At the r2SCAN level, ordered BaPt₂Sn₁.₅Ge₀.₅ (space group P4̄m2, #115) shows a number of 5p electrons per tin atom in filled states of 2.9, an occupied Sn 5p band center relative to the Fermi level of -3.19 eV, a number of 4s electrons per germanium atom in filled states of 1.6, an occupied Ge 4s band center relative to the Fermi level of -8.36 eV, a number of 4p electrons per germanium atom in filled states of 2.9 and an occupied Ge 4p band center relative to the Fermi level of -2.97 eV.
At the r2SCAN level, Sc₃MgIr₄ (space group R3̄m, #166) shows a number of 3d electrons per scandium atom in filled states of 1.9, an occupied Sc 3d band center relative to the Fermi level of -2.70 eV, a number of 5d electrons per iridium atom in filled states of 8.2 and an occupied Ir 5d band center relative to the Fermi level of -2.63 eV.
According to r2SCAN+rVV10, La₂H₂I₃Cl (space group P3m1, #156) has a number of 5d electrons per lanthanum atom in filled states of 1.9, a number of 4f electrons per lanthanum atom in filled states of 0.2, a lanthanum 4f band centre (filled states only, valence band top at zero) of -1.02 eV, a number of 1s electrons per hydrogen atom in filled states of 1.2, a hydrogen 1s band centre (filled states only, valence band top at zero) of -1.55 eV and a number of 5p electrons per iodine atom in filled states of 5.2.
At the r2SCAN+rVV10 level, C₂₂H₁₆N₂O (space group P1, #1) shows a number of 2p electrons per carbon atom in filled states of 2.8, a carbon 2p band centre (filled states only, valence band top at zero) of -5.16 eV, a number of 1s electrons per hydrogen atom in filled states of 0.7, a hydrogen 1s band centre (filled states only, valence band top at zero) of -6.13 eV, a number of 2p electrons per oxygen atom in filled states of 4.6 and an oxygen 2p band centre (filled states only, valence band top at zero) of -3.70 eV.
At the r2SCAN level, In₈Ga₃Bi₂ (space group C2/m, #12) shows a number of 4p electrons per gallium atom in filled states of 1.9, an occupied Ga 4p band center relative to the Fermi level of -3.60 eV, a number of 6s electrons per bismuth atom in filled states of 1.8, an occupied Bi 6s band center relative to the Fermi level of -10.61 eV, a number of 6p electrons per bismuth atom in filled states of 3.1 and an occupied Bi 6p band center relative to the Fermi level of -2.68 eV.
According to r2SCAN, Ba2HoTaO6 (space group I4/m) has a number of 5p electrons per barium atom in filled states of 5.9, a barium 5p band centre (filled states only, valence band top at zero) of -10.62 eV, a number of 5d electrons per holmium atom in filled states of 1.4, a holmium 5d band centre (filled states only, valence band top at zero) of -2.38 eV, a number of 5d electrons per tantalum atom in filled states of 2.4 and a tantalum 5d band centre (filled states only, valence band top at zero) of -3.12 eV.
At the r2SCAN level, LaNi₄Zn (space group P6̄m2, #187) shows a number of 3d electrons per zinc atom in filled states of 9.9 and an occupied Zn 3d band center relative to the Fermi level of -7.52 eV.
According to r2SCAN, HfZrNiSi₂ (space group C2/m, #12) has a number of 3p electrons per silicon atom in filled states of 3.0 and an occupied Si 3p band center relative to the Fermi level of -3.71 eV.
At the r2SCAN+rVV10 level, C₄HCl₂NO₂ (space group P2₁/c, #14) shows a number of 2p electrons per nitrogen atom in filled states of 3.9, a nitrogen 2p band centre (filled states only, valence band top at zero) of -5.77 eV, a number of 3p electrons per chlorine atom in filled states of 5.0 and a chlorine 3p band centre (filled states only, valence band top at zero) of -3.08 eV.
According to r2SCAN, Mn6GeSi (space group P4/mmm) has a number of 3d electrons per manganese atom in filled states of 5.7, an occupied Mn 3d band center relative to the Fermi level of -2.63 eV, a number of 4s electrons per germanium atom in filled states of 1.5, an occupied Ge 4s band center relative to the Fermi level of -9.57 eV, a number of 4p electrons per germanium atom in filled states of 3.4 and an occupied Ge 4p band center relative to the Fermi level of -3.97 eV.
According to r2SCAN, NiAsSe (space group P2₁/c, #14) has a number of 3d electrons per nickel atom in filled states of 8.7, an occupied Ni 3d band center relative to the Fermi level of -2.65 eV, a number of 4s electrons per arsenic atom in filled states of 1.8, an occupied As 4s band center relative to the Fermi level of -11.24 eV, a number of 4p electrons per arsenic atom in filled states of 3.3 and an occupied As 4p band center relative to the Fermi level of -4.10 eV.
According to r2SCAN+rVV10, CsRb2Sb2Cl9 (space group P-3m1) has a number of 5p electrons per antimony atom in filled states of 2.0, a number of 3p electrons per chlorine atom in filled states of 5.5 and a chlorine 3p band centre (filled states only, valence band top at zero) of -3.12 eV.
At the r2SCAN level, Zr₂Zn₂C (space group R3̄m, #166) shows a number of 4d electrons per zirconium atom in filled states of 3.1, an occupied Zr 4d band center relative to the Fermi level of -2.50 eV, a number of 3d electrons per zinc atom in filled states of 10, an occupied Zn 3d band center relative to the Fermi level of -7.63 eV, a number of 2p electrons per carbon atom in filled states of 3.2 and an occupied C 2p band center relative to the Fermi level of -3.35 eV.
At the r2SCAN level, NpCoC₂ (space group Amm2, #38) shows a number of 2p electrons per carbon atom in filled states of 3.1 and an occupied C 2p band center relative to the Fermi level of -5.03 eV.
According to r2SCAN, La5Sc4Pt4 (space group I4/m) has a number of 5d electrons per platinum atom in filled states of 8.9 and an occupied Pt 5d band center relative to the Fermi level of -3.64 eV.
At the r2SCAN+U level, Sr₂YbCu₂O₄Cl₂ (space group I4/mmm, #139) shows a number of 5d electrons per ytterbium atom in filled states of 1.1, an occupied Yb 5d band center relative to the Fermi level of -4.68 eV, a number of 4f electrons per ytterbium atom in filled states of 13.4, an occupied Yb 4f band center relative to the Fermi level of -1.53 eV, a number of 3d electrons per copper atom in filled states of 9.4 and an occupied Cu 3d band center relative to the Fermi level of -3.89 eV.
At the r2SCAN level, ordered YGa₀.₇₅Al₀.₂₅ (space group Pmm2, #25) shows a number of 4d electrons per yttrium atom in filled states of 1.9, an occupied Y 4d band center relative to the Fermi level of -1.48 eV, a number of 4s electrons per gallium atom in filled states of 1.1, an occupied Ga 4s band center relative to the Fermi level of -6.19 eV, a number of 4p electrons per gallium atom in filled states of 2.5 and an occupied Ga 4p band center relative to the Fermi level of -1.78 eV.
At the r2SCAN level, Sr₂InSnO₆ (space group P2₁/c, #14) shows a number of 5s electrons per indium atom in filled states of 0.5, an occupied In 5s band center relative to the Fermi level of -5.05 eV, a number of 5p electrons per indium atom in filled states of 0.7, an occupied In 5p band center relative to the Fermi level of -2.76 eV, a number of 5s electrons per tin atom in filled states of 0.6 and an occupied Sn 5s band center relative to the Fermi level of -5.92 eV.
According to r2SCAN, LaAs₅ (space group P2₁/m, #11) has a number of 5d electrons per lanthanum atom in filled states of 1.9, a lanthanum 5d band centre (filled states only, valence band top at zero) of -3.45 eV, a number of 4f electrons per lanthanum atom in filled states of 0.2, a lanthanum 4f band centre (filled states only, valence band top at zero) of -1.68 eV, a number of 4s electrons per arsenic atom in filled states of 1.7 and an arsenic 4s band centre (filled states only, valence band top at zero) of -11.21 eV.
According to r2SCAN+U, Cd(VO)₂(PO₄)₂ (space group Fdd2, #43) has a number of 4d electrons per cadmium atom in filled states of 10, a cadmium 4d band centre (filled states only, valence band top at zero) of -7.34 eV, a number of 3d electrons per vanadium atom in filled states of 2.9, a vanadium 3d band centre (filled states only, valence band top at zero) of -3.17 eV, a number of 3p electrons per phosphorus atom in filled states of 1.0 and a phosphorus 3p band centre (filled states only, valence band top at zero) of -6.18 eV.
According to r2SCAN+rVV10, Y₈SiTe₃S₃ (space group R3̄m, #166) has a number of 4d electrons per yttrium atom in filled states of 2.2, an occupied Y 4d band center relative to the Fermi level of -2.98 eV, a number of 3p electrons per silicon atom in filled states of 3.2, an occupied Si 3p band center relative to the Fermi level of -2.06 eV, a number of 5s electrons per tellurium atom in filled states of 1.6 and an occupied Te 5s band center relative to the Fermi level of -12.48 eV.
According to r2SCAN+rVV10, La7PCl12 (space group R-3) has a number of 5d electrons per lanthanum atom in filled states of 1.8, a lanthanum 5d band centre (filled states only, valence band top at zero) of -3.38 eV, a number of 4f electrons per lanthanum atom in filled states of 0.2, a lanthanum 4f band centre (filled states only, valence band top at zero) of -3.33 eV, a number of 3p electrons per phosphorus atom in filled states of 3.4 and a phosphorus 3p band centre (filled states only, valence band top at zero) of -2.91 eV.
At the r2SCAN level, ZrFe₅Al₇ (space group Imm2, #44) shows a number of 4d electrons per zirconium atom in filled states of 3.2, an occupied Zr 4d band center relative to the Fermi level of -2.26 eV, a number of 3d electrons per iron atom in filled states of 6.9, an occupied Fe 3d band center relative to the Fermi level of -2.50 eV, a number of 3p electrons per aluminum atom in filled states of 2.3 and an occupied Al 3p band center relative to the Fermi level of -3.82 eV.
At the r2SCAN level, IrPtSn2 (space group Pmma) shows a number of 5p electrons per tin atom in filled states of 2.5 and an occupied Sn 5p band center relative to the Fermi level of -3.82 eV.